DD-RSH-CAM run on FeSi-type ruthenium monosilicide, interstitial Ar (Ar_i) finished: distance from the Ar atom to its nearest neighbour, Ru (charge +2) = 2.16 Å, distance from the Ar atom to its nearest neighbour, Ru (charge +1) = 2.17 Å, distance from the Ar atom to its nearest neighbour, Ru (charge 0) = 2.15 Å